{"formula": "interstitial F in amorphous In-Ga-Zn oxide (In:Ga:Zn = 4:2:3)", "case": "at a site where it rests at charge -1 as a fluoride ion, with F bonded to In at 2.25 Å, In at 2.31 Å, In at 2.46 Å, Fermi level at the conduction band minimum, against ½F2", "xc": "r²SCAN", "remark": "a learned potential made the glass; not checked against measurements; one site in one model", "E_form, charge state -1 [eV]": -3.22}
{"formula": "amorphous In-Ga-Zn oxide (In:Ga:Zn = 2:1:3)", "case": "In atom (with a share of the trapped electrons; neighbours O at 2.11, 2.13 and 2.17 Å; nearest metal Zn at 2.63 Å; 1.23 Å from the defect) at an O vacancy (charge 0; the missing O was bonded to 1 In and 2 Zn; nearest metals In at 1.2 Å, Zn at 2.3 Å, Zn at 2.4 Å, In at 3.0 Å and Zn at 3.1 Å)", "xc": "LAK ΔSCF on r2SCAN geometries", "remark": "not checked against measurements; a learned potential made the glass; includes a lasting rearrangement of the glass", "core-electron binding energy shift ΔCEBE of In 3d from the In mean in the defect-free film [eV]": -0.06}
{"formula": "SiF2I2(a) → SiFI2(a) + F(a) on the Si-terminated (111) face of NiSi2", "xc": "optB88-vdW//rev-vdW-DF2", "remark": "the same calculation in rev-vdW-DF2 missed its lab check; only an estimate, as no saddle converged", "activation energy (E_a) relative to the adsorbed reactant state [eV]": 0.44, "apparent activation barrier, referenced to the gas-phase reactant [eV]": -0.17}
{"formula": "W adatom on free-standing 1H-phase MoS2 monolayer with three missing S columns about a single ring", "xc": "r2SCAN+rVV10", "remark": "this method missed its lab check; may not be converged", "penetration transition-state energy vs. free atom [eV]": -4.82, "transition-state energy of through-layer migration, bulk tungsten as reference [eV]": 3.54, "energy relative to an adatom on the pristine sheet at the transition state for passing through [eV]": -2.89}
{"formula": "CH3CHO/Ir(211) adsorption system", "xc": "RPBE//rev-vdW-DF2", "remark": "the same calculation in rev-vdW-DF2 missed its lab check", "adsorbate binding energy (negative = attractive) [eV]": -0.84, "E_f [CH4(g)/H2O(g)/H2(g) reference] [eV]": 1.86}
{"formula": "gas-phase dissociative electron attachment e⁻ + GaMe2Ph → GaMePh + CH3⁻", "xc": "ωB97M-V//ωB97X-D3(BJ)", "remark": "not checked against measurements", "thermochemical reaction threshold ΔE(0 K) [eV]": 3.24}
{"formula": "Ru", "sg": "P63/mmc", "case": "free-standing 0.44 nm diameter [2-1-10] nanowire, 3 atoms per repeat", "xc": "r²SCAN", "remark": "magnetic here, unlike the bulk, perhaps spuriously", "largest atomic moment, m_max [Bohr magnetons]": 1.26, "min. on-site moment μ_min (negative if antiparallel to μ_max) [Bohr magnetons]": 0.62, "Σμ_i over all atoms in the 3-atom cell [Bohr magnetons]": 2.50}
{"formula": "bare (100) face of TiN", "case": "reaction [C5HF6O2]* + Ru(EtCp)2 → EtCp* + [C5HF6O2]Ru(EtCp)* (Ru(EtCp)2 = bis(ethylcyclopentadienyl)ruthenium) at a full inhibitor layer of hexafluoroacetylacetone (enol) (bound by Hhfac → C5HO2F6* + ½ H2; 2.8 per nm²), 1.78 nm² cell", "xc": "rev-vdW-DF2//r2SCAN+rVV10", "remark": "not checked against measurements; from a constrained structure, not a true saddle; its electronic state is in doubt", "transition-state energy relative to the separated reactants [eV]": 8.41, "activation barrier from the adsorbed state [eV]": 8.93}